DFT results

Q: What does r2SCAN meta-GGA give for monoclinic Np3KO9 (Pm, no. 6)?
A: The average volume per atom is 17.8 Å^3/atom.

Q: What does r2SCAN meta-GGA give for monoclinic Cr4Nb2Si3C3 (C2/c, no. 15)?
A: The average Nb Bader charge is 1.44 e, the average Cr Bader charge is 0.91 e, the average Si Bader charge is -0.59 e and the average C Bader charge is -1.58 e.

Q: What does r2SCAN+rVV10 shifted to the HSE06 gap give for monoclinic TlK3Br6 (P2_1/c, no. 14)?
A: The refractive index n_b at 589 nm is 1.92, the refractive index at 589 nm nearly normal to the bc plane is 1.92 and the RI at 589 nm (7° from the c axis) is 1.94.

Q: What does r2SCAN meta-GGA give for hexagonal PdMgDy (P-62m, no. 189)?
A: The second-order elastic constant C11 is 96.9 GPa, the second-order elastic constant C12 is 66.6 GPa, the second-order elastic constant C13 is 68.6 GPa, the second-order elastic constant C33 is 93.9 GPa and the second-order elastic constant C44 is 24.0 GPa.